First-principles data

We ran r2SCAN on the (110) surface of lead metastannate (PbSnO₃) (space group C2/m) (d_slab = 12.7 Å) and found that its γ_surf is 0.67 J m-2.
When Sb substituting for Bi in CsBiSe2 (space group R-3m) (1 in 7) is calculated with PBEsol+D3(BJ), the calculated widest band gap in the vicinity of the Fermi level is 0.732 eV and the calculated highest occupied to lowest unoccupied eigenvalue gap is 0.732 eV.
When neutral antisite Al on the vanadium sublattice (Al(V)) (next to 6 Al, 4 Cr and 4 V) in V₃Cr₂Al₂ (space group R3̄m) (28-atom supercell, referenced to the pure elements) is calculated with r2SCAN (remark: doubtful: it includes the strain energy of another functional's geometry), the defect formation enthalpy ΔHf is -0.07 eV.
When a neutral native Ge interstitial (Geᵢ) in Fr₂GeP₂ (space group Ibam) (simulation box of 30 atoms) is calculated with CAM-B3LYP, the calculated widest band gap in the vicinity of the Fermi level is 3.734 eV and the calculated highest occupied to lowest unoccupied eigenvalue gap is 3.734 eV.